Calculated properties

compound; symmetry; case; theory; remark; atomic volume [Å³/atom]
SnGa4Sb2Te; Fmm2; I-42m order; DFT-PBEsol; -; 29
BaNiC2O6; R-3m; -; DFT-r2SCAN; not the ground state; 12
BiInCsH; P3m1; -2% biaxial strain in the (0001) plane; DFT-r2SCAN; -; 33
Cu2SrO2; I4_1/amd; -; DFT-HSE06; -; 15